We ran PBEsol on r2SCAN+rVV10 geometries on a free-standing (011) slab of polar orthorhombic (Pca21) ZrO₂ with 8 cation layers (polar along c, peroxide formed by adding 3 O to each face of the 38 Å² cell) (remark: not checked against measurements) and found that its vacuum level at the polarization's positive face minus that at its negative face is -0.95 eV.
When a free-standing (101) slab of polar orthorhombic (Pca21) Hf₀.₅Zr₀.₅O₂ with 6 cation layers (P ∥ c, alternating Hf/Zr planes, unpassivated) is calculated with LDA on r2SCAN+rVV10 geometries (remark: not checked against measurements; it may have no barrier to the lower form; only metastable), the vacuum level at the polarization's positive face minus that at its negative face is -0.81 eV.
We ran r2SCAN+rVV10 on a free-standing (111) film of 6 cation layers cut from polar orthorhombic (Pca21) HfO2 (polar axis c, with 1 × (OH⁻ added on the positive face and H⁺ added on the negative face) per 45 Å² cell) (remark: not checked against measurements; sensitive to the arrangement of H) and found that its vacuum level at the polarization's positive face minus that at its negative face is 0.55 eV and its change in ionisation energy from the bare film (from the bulk band edge, mean of both faces) is -0.63 eV.